DFT results

compound; case; method; remark; result
aqueous cleavage of the Si-O bond of Si(OH)2-O in the ring Si(OH)2O(Si(OH)2O) (a cluster model of strained SiO2) by water; 3 further explicit waters, in pure water, associative path; PBE0-D3(BJ)/SMD//B3LYP-D4; "this method missed its lab check; in ωB97M-V/SMD it lies below a neighboring minimum, so is no barrier from that side"; "TS2 free energy referenced to the free reactants (H-transfer step, T = 25 °C) 3.0 kJ mol⁻¹; ΔG‡ for Si-O cleavage with H transfer via TS3 measured from the separated reactants at 25 °C 6.0 kJ mol⁻¹"
the aqueous oxidation of the In-N bond of In(OH)2(H2O)-NH2 (a cluster model of InN) by Br2; 3 further explicit waters, etchant at 1 mol/L, multistep oxidation; PBE0-D3(BJ)/SMD//B3LYP-D4; "this method missed its lab check; no saddle was found, so a constrained structure stands in for it; in ωB97M-V/SMD it lies below a neighboring minimum, so is no barrier from that side; includes the metal's uptake of water; the metal may hold too few waters"; G(TS2) − G(separated reactants) for the Br–Br bond-breaking step at 25 °C 12.9 kJ mol⁻¹
breaking of the Si–O bond in the SiO2 model compound Si(OSiH3)3-OH by HF combined with ethanoic acid under aqueous conditions; 3 further explicit waters, etchant at 1 mol/L, its parts already together, associative path; ωB97M-V/SMD//B3LYP-D4; "this method missed its lab check; in ωB97M-V/SMD it lies below a neighboring minimum, so is no barrier from that side"; TS2 free energy referenced to the free reactants (H-transfer step, T = 25 °C) 39.0 kJ mol⁻¹
the aqueous cleavage of the Si-O bond of Si(OH)3-OH by HF with H3PO4; 3 further explicit waters, etchant at 1 mol/L, its parts already together, associative path; ωB97M-V/C-PCM//B3LYP-D4; "this method missed its lab check; in ωB97M-V/SMD it lies below a neighboring minimum, so is no barrier from that side"; TS2 free energy referenced to the free reactants (H-transfer step, T = 25 °C) 34.9 kJ mol⁻¹